Calculated properties

monoclinic Ti2MoC [C2/m] by MACE-MPA-0 (machine-learned potential) -> bulk modulus B 175 GPa
monoclinic HfSnSe2Te2 [C2/m] by rVV10 -> bulk modulus B 36 GPa
LaHfAu2Ga2 [P-6m2] by GGA-PBEsol -> bulk modulus B 108 GPa
hexagonal CrP2 (chromium diphosphide) [P63/mmc] by SOGGA11 -> bulk modulus B 138 GPa
tetragonal Ti4Pt4PbSi3 [I-42m] by PET-OMAD-S (machine-learned potential) -> bulk modulus B 162 GPa
rhombohedral TaNb3C3 [R3m] by MACE-MPA-0 (machine-learned potential) -> bulk modulus B 281 GPa
tetragonal VNi5 [P4/mmm] by GGA-PBEsol -> bulk modulus B 228 GPa
tetragonal KNaTl2Si2 [P4mm] by PET-OMat-S (machine-learned potential) -> bulk modulus B 23 GPa
orthorhombic LaGdLu2Co4Si4 [Imm2] by r²SCAN -> bulk modulus B 74 GPa
rhombohedral CdInSbSe [R3m] by SevenNet-l3i5 (machine-learned potential) -> bulk modulus B 41 GPa
orthorhombic MgCd2HgS4 [Amm2] by PET-OMat-S+D3(BJ) (machine-learned potential) -> bulk modulus B 58 GPa
orthorhombic HfNbTi2N4 [Cmmm] by GGA-PBEsol -> bulk modulus B 301 GPa
tetragonal K2GaH5 [P4/mmm] by GGA-PBEsol -> bulk modulus B 21 GPa
orthorhombic ordered AlP0.25As0.75 [Pmm2] by PET-MAD-S 1.6 (machine-learned potential) -> bulk modulus B 70 GPa
Co9NiIr2 [P-62m] by GGA-PBEsol -> bulk modulus B 253 GPa
rhombohedral CsRb2Au3Bi2 [R-3m] by GGA-PBEsol -> bulk modulus B 19 GPa